Computed values

Calculations on a Bi dopant on a Cd site in K2CaCdSb2 (space group P-4m2, no. 115) (site fraction 1/4) with HSE06 (remark: doubtful) yield a total spin magnetic moment of the cell of 0.239 μB and a maximum spin magnetic moment on a single atom of 0.053 μB.
With PBEsol+D3, we obtain for a neutral P vacancy (site 2 of 2) in Al4NP2As (space group Pmm2, no. 25) (supercell size: 32 atoms) a total spin magnetic moment of the cell of 0.993 μB and a maximum spin magnetic moment on a single atom of 0.037 μB.
With HSE06, we obtain for a neutral Cs vacancy (9-fold site) in ordered CsSrAs0.5Sb0.5 (space group P4mm, no. 99) (supercell size: 24 atoms) a total spin magnetic moment of the cell of 1 μB and a maximum spin magnetic moment on a single atom of 0.104 μB.
Calculations on a Pb dopant on a Li site in LiScTi2O6 (space group Pmc2_1, no. 26) (site fraction 1/4) with r2SCAN yield a total spin magnetic moment of the cell of 1 μB and a maximum spin magnetic moment on a single atom of 0.132 μB.
Calculations on a neutral Al vacancy (site 2 of 2) in In2AlN3 (space group P3m1, no. 156) (supercell size: 36 atoms) with r2SCAN yield a total spin magnetic moment of the cell of 2.998 μB and a maximum spin magnetic moment on a single atom of 0.562 μB.
Calculations on a Cl dopant on a Fe site (site 2 of 2) in FeSi2 (space group Cmce, no. 64) (site fraction 1/16) with LDA (remark: doubtful: the moment doesn't fit the electron count, so bands are partly filled on this k-mesh) yield a total spin magnetic moment of the cell of 0.894 μB and a maximum spin magnetic moment on a single atom of 0.207 μB.
With PBEsol+SOC, we obtain for B substituting for N in SiN2 (space group Pa-3) (1 in 16) a total spin magnetic moment of the cell of 1.93 μB, a maximum spin magnetic moment on a single atom of 0.487 μB and a magnitude of the largest atomic orbital magnetic moment of 0.000 μB.
Calculations on Cd substituting for Li (site 2 of 2) in Li6CoO4 (space group P42/nmc) (1 in 24) with r2SCAN yield a total spin magnetic moment of the cell of 11 μB and a maximum spin magnetic moment on a single atom of 2.474 μB.
Calculations on a Ce dopant on a Ba site in BaTiO3 (space group Amm2, no. 38) (site fraction 1/6) with r2SCAN (remark: doubtful: the moment doesn't fit the electron count, so bands are partly filled on this k-mesh) yield a total spin magnetic moment of the cell of 0.751 μB and a maximum spin magnetic moment on a single atom of 0.938 μB.
Calculations on a P dopant on a S site (site 5 of 5) in ordered Cd0.6Zn0.4S (space group R3m, no. 160) (5% P-doped) with DD-PBE0 (remark: doubtful) yield a total spin magnetic moment of the cell of 0.000 μB and a maximum spin magnetic moment on a single atom of 0.000 μB.
With LDA, we obtain for a neutral As antisite on the Ga site in InGaAl4As6 (space group P3m1, no. 156) (supercell size: 48 atoms) a total spin magnetic moment of the cell of 0.000 μB and a maximum spin magnetic moment on a single atom of 0.000 μB.
With rVV10, we obtain for a neutral F interstitial in BiSF (space group Pnma, no. 62) (supercell size: 24 atoms) a total spin magnetic moment of the cell of 1 μB and a maximum spin magnetic moment on a single atom of 0.425 μB.